Calculated properties

- francisite-type ErCu3O2(SeO3)2Cl: HSE (remark: 4f levels left out) computed band gap 3.35 eV
- TlHgF6 (P-1): HSE computed band gap 1.96 eV
- Li5GaGe2O8 (P21): r²SCAN energy above the hull (EAH) 20 meV per atom, E$_{coh}$ 4.71 eV atom⁻¹, theoretical density 3.63 g/cm3
- CrBa$_{2}$H$_{6}$ (Fm$\bar{3}$m): r²SCAN L* value 32, a* -11, CIE 1976 b* coordinate -3, C* (CIELAB color) 12
- V$_{4}$TaB$_{6}$ (Cmmm): r²SCAN computed band gap 0.00 eV
- Zn$_{2}$PtSr (R3m): r²SCAN Fermi-level DOS including spin-orbit effects 0.45 per eV per atom
- Cu$_{3}$CsS$_{2}$ (P$\bar{3}$m1): r2SCAN+rVV10 V/N 26.2 Å3/atom
- Ir$_{3}$YP (I4mm): r²SCAN minimum iridium–phosphorus bond distance d$_{min}$ 2.21 Å, minimum yttrium–iridium bond distance d$_{min}$ 2.94 Å
- AuBa$_{7}$Sb$_{2}$O$_{2}$ (I4/mmm): r2SCAN+rVV10 formation energy from the elements -1.61 eV atom⁻¹
- Ti2BiS (R-3m): r²SCAN free-carrier plasma frequency 3.54 eV, RMS Fermi velocity 3.37 ×10⁵ m/s, resistivity–mean free path product (ρλ) 14.5 ×10⁻¹⁶ Ω m², ω$_{p}$,min 2.70 eV, ω$_{p}$,max 3.89 eV, ρλ along the most favorable axis 12.4 ×10⁻¹⁶ Ω m²
- Rh$_{2}$LaSb (R$\bar{3}$m): r²SCAN G 26.5 GPa, elastic modulus (E) 72.9 GPa, Poisson's ratio ν 0.37, theoretical density 8.93 g/cm3, B 93.5 GPa, universal elastic anisotropy (A$_{U}$) 1.9
- InIr$_{5}$Y$_{2}$B$_{2}$ (P4/mbm): r²SCAN In 5p electron count per atom (filled states) 2.4, centre of gravity of the occupied In 5p states with respect to the Fermi energy -3.73 eV, B 2p electron count per atom (filled states) 2.5, centre of gravity of the occupied B 2p states with respect to the Fermi energy -4.90 eV
- CoAcSrO$_{4}$ (Ama2): HSE computed band gap in one spin channel 3.70 eV
- Ga$_{6}$PdRh$_{5}$ (Immm): r²SCAN ħω_p (intraband, unscreened) 4.82 eV, minimum principal-axis bare plasma energy ħω_p,min 4.59 eV, lowest plasmon energy 19.41 eV, total solar absorptance of an opaque surface 44 %, fraction of daylight transmitted by a 10-nm-thick film 33 %, spectral width of the hyperbolic regime 0.00 eV
- Ga$_{2}$Fe$_{3}$Mn$_{4}$ (P$\bar{1}$): r²SCAN computed band gap 0.00 eV
- TiCrMgS$_{4}$ (Imma): HSE computed minimum direct energy gap 1.55 eV